Computed values

1. B at the Σ13 (510)[001] symmetric tilt grain boundary in bcc W, one solute atom per 0.77 nm²: DFT (r2SCAN) (remark: not checked against measurements) ΔE_seg,FS from interstitial bulk W, minimum-energy site on either fracture surface, negative if bound -4.09 eV